Calculated properties

## Fe6Sn2GeSi3 (P-6m2)
PET-OMat-S (machine-learned potential) results
remark: doubtful: the cell and its end members may not have kept one structure
energy of mixing from Fe2GeSi and Fe2SnSi in the P-6m2 structure: -4.444 meV/atom